First-principles data

Within rVV10, MgGeSe2 (No. 187) is found to have a ΔH_f of -0.5 eV/atom.

Within DFT-PBE, Zr6Ir7Ni8Al8 (Fm-3m) is found to have a ΔH_f of -0.6 eV/atom.

Within PET-OMAD-S (machine-learned potential), ordered Ga0.75Al0.25P0.5Sb0.5 (No. 25) is found to have a ΔH_f of -0.2 eV/atom.

Within SevenNet-l3i5 (machine-learned potential), CaSc2ZrO6 (R32) is found to have a ΔH_f of -3.2 eV/atom.

Mn3InC (Pm-3m) (spins ferromagnetic) was studied in DFT-PBEsol, where its ΔH_f equals 0.0 eV/atom.

Within DFT-PBE, WTaCSi (No. 160) is found to have a ΔH_f of -0.1 eV/atom.

LiPSe2 (No. 9) was studied in PBE+D3 (remark: doubtful: it includes the strain energy of another functional's geometry), where its ΔH_f equals -0.6 eV/atom.

Within WC, YNbO4 (P2/c) (remark: doubtful: it includes the strain energy of another functional's geometry) is found to have a ΔH_f of -3.4 eV/atom.

ordered WS1.5Te0.5 (No. 156) was studied in rev-vdW-DF2, where its ΔH_f equals -0.7 eV/atom.

B2AsSb (No. 115) was studied in SCAN, where its ΔH_f equals 0.2 eV/atom.

Within PET-MAD-S 1.6 (machine-learned potential), ordered ZnS0.5Se0.5 (No. 166) is found to have a ΔH_f of -0.6 eV/atom.

SrHg2Si2 (I4/mmm) was studied in DFT-PBE, where its ΔH_f equals -0.2 eV/atom.

MgCdZnS3 (No. 156) was studied in DFT-PBEsol, where its ΔH_f equals -0.8 eV/atom.

Within PET-OMAD-S (machine-learned potential), K10N3I (P-6m2) is found to have a ΔH_f of 0.2 eV/atom.

Within DFT-PBE, TiFe2Pd (No. 99) is found to have a ΔH_f of -0.2 eV/atom.

Li16Sb2N8O (No. 148) was studied in TPSS (remark: doubtful: it includes the strain energy of another functional's geometry), where its ΔH_f equals -0.6 eV/atom.

Within DFT (LDA), CdIn2GeO6 (No. 187) is found to have a ΔH_f of -1.6 eV/atom.

Within DFT-PBE, B1 aluminium arsenide is found to have a ΔH_f of -0.2 eV/atom. In the lab, AlAs (F-43m) shows a formation enthalpy of -116.3 kJ/mol, or -0.6027 eV/atom (298.15 K).

Within SevenNet-l3i5 (machine-learned potential), TiYAl2O6 (P4/mmm) is found to have a ΔH_f of -2.7 eV/atom.

Al2PAs (R3m) was studied in DFT-PBEsol, where its ΔH_f equals -0.5 eV/atom.

Ca2Co2In (No. 5) was studied in DFT-PBE, where its ΔH_f equals 0.0 eV/atom.

Within SevenNet-0 (machine-learned potential), LaLuO3 (lanthanum lutetium oxide) (No. 164) is found to have a ΔH_f of -3.5 eV/atom.

CuCo2 (P-6m2) was studied in DFT (r2SCAN) (remark: doubtful: it includes the strain energy of another functional's geometry), where its ΔH_f equals 0.1 eV/atom.

Within DFT-PBE, CaAl2ZrO6 (No. 121) is found to have a ΔH_f of -3.0 eV/atom.

Within DFT-PBEsol, SiO2 (silicon(IV) oxide) (No. 181) is found to have a ΔH_f of -2.9 eV/atom. Experiment gives SiO2 (α-tridymite) a formation enthalpy of -909.06 kJ/mol (298 K).

Within MACE-MPA-0 (machine-learned potential), Rb3LiO2 (Pn-3m) is found to have a ΔH_f of -0.9 eV/atom.

Within DFT (LDA), WNbO4 (No. 187) (remark: doubtful: it includes the strain energy of another functional's geometry) is found to have a ΔH_f of -2.4 eV/atom.

TlVCGe (No. 160) was studied in LAK (remark: doubtful: it includes the strain energy of another functional's geometry), where its ΔH_f equals 1.0 eV/atom.

V3Co2NiSi3 (No. 156) was studied in DFT-PBEsol (remark: doubtful: it includes the strain energy of another functional's geometry), where its ΔH_f equals -0.3 eV/atom.

Within MACE-MPA-0 (machine-learned potential), CaHfCu7Hg3 (No. 6) is found to have a ΔH_f of 0.0 eV/atom.

Within PET-MAD-S 1.6 (machine-learned potential), TaTiMo2 (P2/m) is found to have a ΔH_f of -0.1 eV/atom.

Within DFT-PBEsol, TiHf2C2N (I4mm) is found to have a ΔH_f of -1.3 eV/atom.